Computed values

Task: estimate the DFT-PBEsol result for rhombohedral Si3C (R3m, #160) (remark: doubtful: the k-mesh, or the interpolation on it, may be too coarse).
Answer: a-axis lattice constant 3.291 angstrom, mass per unit volume 2.831 g/cm^3, mean distance to the closest neighbouring atom 2.011 angstrom, distance from carbon to the closest atom in its first coordination shell 1.904 angstrom and longest center-to-vertex distance in the C coordination polyhedron 1.979 angstrom

Q: What does MACE-MPA-0 (machine-learned potential) give for orthorhombic Nb2Se5 (Pmm2, #25)?
A: The heat of formation is -0.39 eV atom⁻¹.

Task: estimate the DFT (LDA) result for TaSiAs (P4/nmm) (+0.5% biaxial strain in the (001) plane).
Answer: D(E) averaged from about 0.2 eV below to about 0.2 eV above E_F 0.262 states/eV per atom

Task: estimate the MS2 result for NiCuAl2 (Imm2) (+1% uniaxial strain along [001]).
Answer: D(E) averaged from about 0.2 eV below to about 0.2 eV above E_F 0.383 states/eV per atom and average v_F 6.599 10⁵ m/s